[SevenNet-l3i5 (machine-learned potential)] LiSr2AuO4 in P4/mmm: minimum optical phonon frequency ω_min at the Γ point (imaginary modes negative) = 80.51 cm^-1
[LDA (VWN)] Ta3Cu5 in Cmmm: electronic DOS in a window of about ±0.2 eV centered on the Fermi energy = 0.791 states/eV per atom
[DFT-PBEsol] Zr3PbC in No. 63, -0.8% biaxial strain parallel to (010): electronic DOS in a window of about ±0.2 eV centered on the Fermi energy = 0.482 states/eV per atom, ΔE vs. the undeformed cell = 1.482 meV per atom, average in-plane stress (σxx + σyy)/2 (tensile > 0) = -1.441 GPa
[DFT-r2SCAN] LiZrPtGa in F-43m (remark: doubtful): directionally averaged hole effective mass (harmonic mean) = 0.717 m_e
[DFT-HSE06] ordered Mg0.2Zn0.8S0.2Se0.8 in No. 160, -0.75% biaxial strain parallel to (10-10): calculated band-gap energy = 2.6 eV
[DFT-HSE06] AgNaIn2Te4 in No. 121: E_form = -0.5 eV atom⁻¹
[DFT-PBEsol] ordered Ga0.6Al0.4P0.8As0.2 in No. 160, under biaxial strain of +1.5% in the (0001) plane, other dimensions fixed: calculated band-gap energy = 1.2 eV
[DFT-HSE06] H-phase Ti2AlC, -2% strain applied along the [0001] axis: calculated band-gap energy = 0.0 eV [expt.: unstrained Ti2AlC (MAX phase, P63/mmc): band gap = 0 eV (a metal, no gap)]